First-principles data

Q: What does r²SCAN+rVV10 give for monoclinic (P21/c) Hf0.5Zr0.5O2 with Ge on 6.25% of the cation sites (clamped to the polar phase's (111) plane at -2% biaxial strain, in its own lowest orientation, one quasi-random Hf15Zr15Ge2O64 cell) (remark: the monoclinic phase is strongly distorted)?
A: The density ρ is 7.895 g cm⁻³ and the effective polar phonon wavenumber is 320 cm-1.

Task: estimate the r²SCAN+rVV10 result for t-Hf<sub>0.5</sub>Zr<sub>0.5</sub>O<sub>2</sub>:Zn (P42/nmc) with 3.12% Zn on the cation sublattice and 1.56% charge-compensating V_O on the O sublattice (clamped to the polar phase's (001) plane at +2% biaxial strain, in its own lowest orientation, one quasi-random Zr16Hf15ZnO63 cell) (remark: the tetragonal cell is distorted, and is tetragonal only on average).
Answer: density ρ 7.827 g cm⁻³ and effective polar phonon wavenumber 146 cm-1

Q: What does r²SCAN+rVV10 give for wurtzite GaN with Gd on 16.7% of the cation sites ((0001) film at 0% biaxial strain, one quasi-random Ga40Gd8N48 cell)?
A: The density ρ is 6.613 g cm⁻³, the effective polar phonon frequency perpendicular to c is 510 cm-1 and the effective polar phonon frequency for E ∥ c is 461 cm-1.

Q: What does r²SCAN+rVV10 give for t-Hf<sub>0.5</sub>Zr<sub>0.5</sub>O<sub>2</sub>:Ga (P42/nmc) with 6.25% Ga on the cation sublattice and 1.56% charge-compensating V_O on the O sublattice (clamped to the polar phase's (111) plane at 0% biaxial strain, in its own lowest orientation, one quasi-random Hf15Zr15Ga2O63 cell) (remark: the tetragonal cell is distorted, and is tetragonal only on average)?
A: The density ρ is 8.105 g cm⁻³ and the effective polar phonon wavenumber is 194 cm-1.